## Ba5LaO6 (C2/m)
r2SCAN meta-GGA results
Ba-5d N(E_F) per eV per Ba atom: 0.37
La-5d N(E_F) per eV per La atom: 0.19
La-4f N(E_F) per eV per La atom: 0.031
O-2p N(E_F) per eV per O atom: 0.014